DFT results

We ran r²SCAN+SOC on AlGa3SbAs3 (space group Pmm2, no. 25) (remark: doubtful: it includes the strain energy of another functional's geometry) and found that its formation energy is -0.40 eV per atom.
We ran GGA-PBEsol on Cs2HSeI (space group P21/m, no. 11) and found that its formation energy is -1.11 eV per atom.
We ran SevenNet-l3i5 (machine-learned potential) on MgP2O6 (space group C2/m, no. 12) and found that its formation energy is -2.14 eV per atom.
When Hg4MgS5 (space group R3m) is calculated with PET-MAD-S 1.6 (machine-learned potential), the formation energy is -0.51 eV per atom.
When magnesium cadmium mercury telluride (MgCd2HgTe4) (space group I-42m, no. 121) is calculated with PET-OMAD-S (machine-learned potential), the formation energy is -0.42 eV per atom.
When intermetallic La2InGa (space group P4/mmm, no. 123) is calculated with r²SCAN+D3(BJ), the formation energy is -0.64 eV per atom.
We ran GGA-PBEsol on In6P3BiSb2 (space group P3m1) and found that its formation energy is -0.05 eV per atom.
When intermetallic TaNb3Mo3Pt (space group Pmmm, no. 47) is calculated with GGA-PBEsol, the formation energy is -0.25 eV per atom.
We ran r²SCAN on barium strontium oxide (Ba4SrO5) (space group I4/m, no. 87) and found that its formation energy is -2.79 eV per atom.
When PtSe2O8 (space group C2/m) is calculated with MACE-MPA-0+D3(BJ) (machine-learned potential), the formation energy is -0.60 eV per atom.
We ran PET-OMat-S+D3(BJ) (machine-learned potential) on cadmium mercury sulfide (CdHg3S4) (space group I-42m, no. 121) and found that its formation energy is -0.31 eV per atom.
When intermetallic BaAu2Ga2 (space group I4/mmm, no. 139) is calculated with mBEEF, the formation energy is -0.72 eV per atom.